r2SCAN meta-GGA run on Fe diffusion along the Σ9 (221)[1-10] symmetric tilt grain boundary in fcc Cu (remark: this method missed its lab check) finished: ΔE_seg (reference: most stable solute site in bulk Cu, negative = segregation favored) = -0.05 eV